Simulation summary

YPaSe4 [P2/c]
functional: r²SCAN+rVV10
formation energy from the elements: -1.77 eV/atom

TaNi2Os [Pmmn]
functional: r2SCAN meta-GGA
density: 15.55 g/cm³
E_coh: 6.59 eV/atom
electronic DOS g(E_F): 0.86 per eV per atom

HgO [I4_1md]
functional: r²SCAN+rVV10
formation energy from the elements: -0.20 eV/atom
expt.: HgO (yellow, orthorhombic, Pnma): formation enthalpy = -90.83 kJ/mol (298 K)

TiFeRu4Sn2 [I4_1/amd]
functional: r²SCAN+rVV10
atomic volume: 14.9 Å³/atom

Co4ZnAl3 [Im-3m], compare: mixture
functional: RPBE
V_RPBE: 11.94 Å³/atom
RPBE enthalpy of formation ΔH_f at 0 K: -0.411 eV/atom

TcSe2O6 [Imm2]
functional: r²SCAN+rVV10
total magnetic moment per atom: 0.00 μ_B/atom

KLa2IrO6 [P2_1/c]
functional: r2SCAN meta-GGA
total magnetic moment per atom: 0.00 μ_B/atom

BaV3S6I2 [P321]
functional: r²SCAN+rVV10
remark: the magnetic order is undecided
largest local moment: 0.91 Bohr magnetons
saturation magnetic polarisation J_s: 0.10 T
magnetic energy difference ΔE = E_other − E_FM (lowest-energy other order): 0.0 meV per magnetic atom

Ca2LaBiO6 [P2_1]
functional: DFT (PBE)
density: 5.86 g/cm³
signed distance to the hull of all other phases (positive above): -32 meV/atom
E_coh: 5.34 eV/atom

LiCaAl3N4 [I4_1/a]
functional: r²SCAN+rVV10
density: 3.09 g/cm³
signed distance to the hull of all other phases (positive above): 12 meV/atom
E_coh: 5.25 eV/atom

LiNiO2 [C2/m]
functional: r²SCAN+U+rVV10
total magnetic moment per atom: 0.00 μ_B/atom

RbFeMo2O8 [P-3m1]
functional: HSE06 hybrid DFT
density: 3.54 g/cm³